Computed values

1. NbVMo6 (space group Amm2): DFT (r2SCAN) reflectance (λ = 450 nm) 59 %, reflectance (λ = 550 nm) 60 %, reflectance (λ = 633 nm) 60 %, reflectance (λ = 650 nm) 60 %
2. rhombohedral F6 K1 N1 (space group R-3m): DFT (r2SCAN) average electron effective mass 1.60 m0
3. monoclinic Fe1 Pt6 Ru1 (space group C2/m): DFT (r2SCAN) unscreened plasma frequency 2.53 eV, √⟨v_F²⟩ 2.13 ×10⁵ m/s, ρ_0 × λ 18.2 ×10⁻¹⁶ Ω m², minimum plasma frequency 2.30 eV, ω_p,max 2.71 eV, ρλ product along the best axis 16.5 ×10⁻¹⁶ Ω m²
4. orthorhombic Ho3 In5 (space group Cmcm): DFT (r2SCAN) interband contribution to ε_2 at 0.5 eV 76, interband contribution to ε_2 at 0.75 eV 48, interband contribution to ε_2 at 1 eV 37, interband contribution to ε_2 at 1.25 eV 31, interband contribution to ε_2 at 1.5 eV 22, interband contribution to ε_2 at 2 eV 20
5. trigonal Bi1 H1 Mg1 Ra1 (space group P3m1): hybrid DFT (HSE06) calculated smallest direct gap 2.17 eV, calculated band gap including spin-orbit coupling 1.43 eV, calculated E_g^dir (with SOC) 1.68 eV
6. orthorhombic In2 Mg1 Sr1 (space group Cmcm): DFT (r2SCAN) average QTAIM charge of Sr 1.31 e, average QTAIM charge of Mg 1.28 e, average QTAIM charge of In -1.30 e
7. tetragonal Al1 B2 Ti2 (space group P4/mbm): DFT (r2SCAN) Ti-3d N(E_F) per eV per Ti atom 0.67, Al-3p N(E_F) per eV per Al atom 0.071, B-2p N(E_F) per eV per B atom 0.054
8. monoclinic Ir2 Sr3 Zn4 (space group C2/m): DFT (r2SCAN) CIELAB lightness L* 78, CIELAB red-green coordinate a* -1, CIE 1976 b* coordinate 1, metric chroma C*_ab 1
9. tetragonal Ni4 Pt1 Rh1 (space group P4/mmm): DFT (r2SCAN) (remark: metallic, and in good metals electrons carry most of the heat) K/G 2.23, longitudinal elastic wave velocity (v_l) 5.45 km s⁻¹, v_t 2.89 km s⁻¹, Debye sound velocity v_D 3.23 km s⁻¹, T_Debye 418 K, minimum lattice contribution to the thermal conductivity 1.2 W m-1 K-1
10. triclinic C9H21CuIN3 (space group P-1): r2SCAN+rVV10 ΔE(VB1–VB2) 0.55 eV
11. Ba4Bi3CuO12 (space group I4/mmm): r2SCAN+U V_zz at the Ba nucleus -4.61 ×10²¹ V/m², asymmetry parameter η of the Ba EFG tensor 0.08, Ba NQCC (absolute value) 26.3 MHz, maximum barium nuclear quadrupole resonance (NQR) frequency 13.2 MHz, V_zz at the Cu nucleus 17.8 ×10²¹ V/m², asymmetry parameter η of the Cu EFG tensor 0.00
12. Fr2AuSbCl6 (space group Fm-3m): r2SCAN+rVV10 E_hull 86 meV/atom, ρ 5.38 g/cm3, formation energy E_f calculated with spin–orbit coupling (SOC) -1.410 eV/atom